Computed values

crystal & system & method & remark & distance from Tl to its nearest neighbor [Å] \\
\hline
Tl interstitial in hydrogenated amorphous silicon carbonitride (a-SiCN:H, 39 at.% H) & for q = +1, averaged over cells with only the lowest-energy site of each counted & DFT (r2SCAN) & this method missed its lab check; the glass is a bond-switching model & 2.65 \\